Calculated properties

When Cu2InGaSe4 (space group I-4) is calculated with DFT (LDA), the ΔE_mix vs. I-42d CuGaSe2 and I-42d CuInSe2 is 3.291 meV atom⁻¹.